Computed values

Task: estimate the DFT (r2SCAN) result for an O atom (bonded to 1 In and 2 Ga; 3.30 Å from the defect) at an O vacancy (charge 0; the missing O was bonded to 2 In and 1 Ga; nearest metals In at 1.9 Å, In at 1.9 Å, Ga at 3.0 Å, In at 3.1 Å and Ga at 3.5 Å) in InGaZnO<sub>4</sub> in the amorphous phase (remark: not checked against measurements; a learned potential made the glass; with the core hole its sign may differ).
Answer: initial-state O 1s core-level binding energy shift relative to the O average in the defect-free film 0.16 eV and initial-state O 1s core-level binding energy shift relative to the same atom in the defect-free structure -0.27 eV

Task: estimate the DFT (r2SCAN) result for an O atom (bonded to 1 In and 3 Zn; to 2 In and 2 Zn without the defect; 3.82 Å from the defect) at interstitial H (charge -1; as a hydroxyl; nearest metals Zn at 2.5 Å, Zn at 2.6 Å, Zn at 2.7 Å, In at 2.8 Å and Zn at 3.0 Å) in amorphous In-Zn oxide (In:Zn = 1:1) (remark: not checked against measurements; a learned potential made the glass; it may ionize in a larger cell; metals trap two of the electrons, and in HSE06 such forms are almost never as stable as charge +1; includes a lasting rearrangement of the glass; without the cell's charged background, about 0.2 eV higher per unit of positive charge; with the core hole its sign may differ).
Answer: initial-state O 1s core-level binding energy shift relative to the O average in the defect-free film -0.42 eV and initial-state O 1s core-level binding energy shift relative to the same atom in the defect-free structure -0.55 eV